DFT results

formula; space group; system; functional; Drude ħω_p (c-axis component) [eV]; direction-averaged ρλ [10⁻¹⁶ Ω m²]; in-plane ρ0 × λ (⊥ c) [10⁻¹⁶ Ω m²]; ρλ product along [001] [10⁻¹⁶ Ω m²]
tetragonal MnPtCoPd; P4mm; with the lattice vectors of MnFeCoPd; DFT (PBEsol); 5.340; 6.745; 5.933; 9.286